LAK gives RuNi6Al [P4/mmm] a net moment of 0.8 μB per atom.
r²SCAN predicts that Pb3Sn3STe5 [Pmmm] (+1.5% uniaxial strain along [001]) has a longest distance from Te to its first shell of neighbours of 3.287 Å and a mean transverse strain of -0.428 %.
PBE predicts that Mg2TiSiO6 [R3] (remark: without LO-TO splitting) has a top optical phonon of 704 cm⁻¹.
r²SCAN gives ordered Mg0.25Zn0.75O [R3m] an energy of formation of -1.9 eV per atom.
HSE06@PBE predicts that ordered Ge0.25Si0.75O2 [C2/m] has a calculated band gap of 5.5 eV.
PBE predicts that InPS4 [I-4] (+3% uniaxial strain along [100]) has a static permittivity of 9.
GW (G0W0@PBE) predicts that rock-salt SrSe [Fm-3m] has a calculated smallest direct gap of 4.185 eV. When it is measured, the smallest direct gap is 4.47 eV (NaCl structure, 2 K, at X).
LDA predicts that PbSnS3 [R3m] (remark: without LO-TO splitting) has a top optical phonon of 309 cm⁻¹.
PBEsol predicts that a sheet of WTe2 (-0.8% uniaxial strain in its plane, at right angles to a shortest lattice vector) has a mean distance to the nearest neighbour of 2.703 Å, a height between the outermost atoms of 3.632 Å, a shortest distance from W to its first shell of neighbours of 2.703 Å, a longest distance from W to its first shell of neighbours of 2.708 Å and a transverse strain in the plane of 0.126 %.
PBE+D3(BJ) predicts that ordered AlSe0.5S0.5 [P-6m2] (-2.4% biaxial strain in the (0001) plane) (remark: without LO-TO splitting) has a top optical phonon of 500 cm⁻¹.
PBE gives B2AlSb3 [Imm2] a lowest optical phonon at the zone centre (negative if imaginary) of 69.58 cm⁻¹.
PW91 gives Sr2ZrSnO6 [I4/m] (remark: doubtful) a hole mass (harmonic mean over directions) of 2.309 m_e.